In2Al2BAs2P3 in Cm, monoclinic / PBEsol / ΔE_mix vs. Cm In2Al2BP5 and Cm In2Al2BAs5: -13.80 meV per atom
In2Al2BAs3P2 in Cm, monoclinic / PBEsol / ΔE_mix vs. Cm In2Al2BP5 and Cm In2Al2BAs5: 12.87 meV per atom